Calculated properties

## an As dangling bond (backed by two Ga and one Al) with added NH2 near the interface of Al2O3 on As-terminated GaAs(001), 1.0 Å into the GaAs from interface 2, the lower As-terminated (001) face of GaAs against Al2O3
HISS results
remark: one site in one model; the site was built around H, so may be tight; a lower structure may be missing; the passivant also bonds to other atoms; not checked against measurements
energy released on binding a free NH2 radical, EF at the VBM of GaAs: 1.68 eV
Eb relative to an isolated NH2 radical (positive if bound), EF at midgap of GaAs: 2.49 eV
E_bind (> 0 for bound) with respect to free NH2•, EF at CBM(GaAs): 2.58 eV

## Al dangling bond (backed by three N) with added NH2 near the interface of Si3N4 on the polar faces of Al0.25Ga0.75N, 0.7 Å into the Al0.25Ga0.75N from interface 1, the metal face, (0001), of Al0.25Ga0.75N against Si3N4
r2SCAN results
remark: one site in one model; the site was built around H, so may be tight; a lower structure may be missing; its depth differs with its charge; not checked against measurements
binding energy (positive if bound) relative to a free NH2 radical, charge 0 before and after: 3.59 eV
energy released on binding a free NH2 radical, EF at the VBM of Al0.25Ga0.75N: 1.07 eV
Eb relative to an isolated NH2 radical (positive if bound), EF at midgap of Al0.25Ga0.75N: 2.52 eV
E_bind (> 0 for bound) with respect to free NH2•, EF at CBM(Al0.25Ga0.75N): 3.59 eV

## •Si(Si)_3 with added NH2 near the interface between Si2N2O and Si(001), 1.0 Å into the Si from interface 2
r2SCAN results
remark: one site in one model; the site was built around H, so may be tight; a lower structure may be missing; the passivant also bonds to other atoms; its depth differs with its charge; not checked against measurements
binding energy (positive if bound) relative to a free NH2 radical, charge 0 before and after: 3.07 eV
E_bind (> 0 for bound) with respect to free NH2•, EF at VBM(Si): 3.07 eV
Eb relative to an isolated NH2 radical (positive if bound), EF at midgap of Si: 3.07 eV
binding energy (positive if bound) relative to a free NH2 radical, Fermi level at the CBM of Si: 2.98 eV